Calculations on a Ga atom (with a share of the trapped electrons; neighbours O at 1.82, 1.85 and 1.91 Å; nearest metal Zn at 2.59 Å; 1.65 Å from the defect) at an O vacancy (charge 0; the missing O was bonded to 2 Ga and 2 Zn; nearest metals Ga at 1.4 Å, Ga at 1.6 Å, Zn at 2.1 Å, Zn at 2.5 Å and Zn at 3.3 Å) in amorphous In-Ga-Zn-O (In:Ga:Zn = 1:3:6) with r2SCAN ΔSCF (remark: not checked against measurements; a learned potential made the glass) yield a core-level Ga 2p binding-energy shift (relative to its element's mean in the defect-free film) of -0.55 eV. With r2SCAN+rVV10, we obtain for an m-HfO2 (-101) slab in vacuum (P21/c, 8 cation layers) (H2O uptake: 5 per 35 Å² per face) (remark: not checked against measurements; some molecules are loosely bound and turn easily; sensitive to the arrangement of H) a spacing between cation layers 1 and 2 (counted from the face with the higher vacuum level) of 1.889 Å, a spacing between cation layers 2 and 3 (counted from the face with the higher vacuum level) of 1.993 Å, a spacing between cation layers 3 and 4 (counted from the face with the higher vacuum level) of 1.971 Å, a spacing between cation layers 4 and 5 (counted from the face with the higher vacuum level) of 1.962 Å, a spacing between cation layers 5 and 6 (counted from the face with the higher vacuum level) of 1.972 Å and a spacing between cation layers 6 and 7 (counted from the face with the higher vacuum level) of 2.017 Å. Calculations on the asymmetric 45.0° tilt grain boundary about [110], (-2 2 7)/(-5 5 3) in bcc Mo with LAK + Landauer transport (remark: the same calculation in r2SCAN missed its lab check) yield a specific resistance of 1.15 fΩ m², a mean electron reflection probability (incident from the (-2 2 7) grain) of 57.6 %, a mean electron reflection probability (incident from the (-5 5 3) grain) of 57.1 % and a Landauer conductance per area of 0.5001 ×10¹⁵ S/m². Calculations on the reaction CHCHCHCHC* + O* → CHCCHCHC* + OH* on the W(110) surface with RPBE//rev-vdW-DF2 (remark: not checked against measurements) yield a reaction energy (each species adsorbed separately) of 0.49 eV. Calculations on Pca2₁ ZrO2 ((011) film, ε_xx = ε_yy = 0%) with r2SCAN+rVV10 yield a mean Born effective charge of Zr of 5.38 e and a mean Born effective charge of O of -2.69 e. Calculations on a free pair of neutral vanadium and palladium atoms (zero of energy at infinitely separated atoms, lowest electronic state obtained) with scalar-relativistic MP2 (remark: not checked against measurements) yield an interaction energy (0.7 Å apart) of 545.7 eV, an interaction energy (0.8 Å apart) of 311.3 eV, an interaction energy (0.9 Å apart) of 184.5 eV, an interaction energy (1 Å apart) of 111.9 eV, an interaction energy (1.1 Å apart) of 67.69 eV and an interaction energy (1.2 Å apart) of 40.01 eV. With HSE06 on r2SCAN+rVV10 geometries, we obtain for a 5-layer stack of InSe in AbbA CaaC AbbA CaaC AbbA stacking (sites lettered from the bottom, anions in capitals) (remark: not checked against measurements) a conduction band minimum relative to the vacuum above (at Γ) of -4.448 eV, a share of the conduction band minimum on layer 1 from the bottom of 13 %, a share of the conduction band minimum on layer 2 from the bottom of 23 %, a share of the conduction band minimum on layer 3 from the bottom of 28 %, a share of the conduction band minimum on layer 4 from the bottom of 23 % and a share of the conduction band minimum on layer 5 from the bottom of 13 %. Calculations on Al(N(CH3)2)3* + TiCl4* → Al(N(CH3)2)3Cl* + TiCl3* on the Al-terminated Al3Ti(110) surface with optB88-vdW//rev-vdW-DF2 (remark: the same calculation in rev-vdW-DF2 missed its lab check) yield an activation barrier from the separately adsorbed reactants of 1.17 eV.